Simulation summary

PdPt3Ge2Si2 [No. 6], [001] axis strained uniaxially by -0.8% by r²SCAN => maximum first-shell bond length around germanium 2.964 Å, average transverse strain 0.285 %
InTe (indium(II) telluride), 2D sheet by PBE => ionization potential 5.43 eV